Calculated properties

At the DFT-PBE level, hafnium mononitride (HfN) (Fm-3m, #225) (constrained to the InN lattice) shows a density of states within about 0.2 eV of the Fermi energy of 0.360 states/eV per atom, a Fermi velocity averaged over the Fermi surface of 9.576 10⁵ m/s, a modulus of rigidity (Hill average) of 102.7 GPa, a Young's modulus E in the Hill approximation of 251.6 GPa, a C11 of 308.4 GPa and a C12 of 74.28 GPa. As measured, unstrained HfN (cubic, Fm-3m) has a shear modulus of 202 GPa. As measured, unstrained HfN (fcc, Fm-3m) has a Young's modulus of 530 GPa. As measured, unstrained HfN (rock salt, Fm-3m) has a C11 of 679 GPa and a C12 of 119 GPa.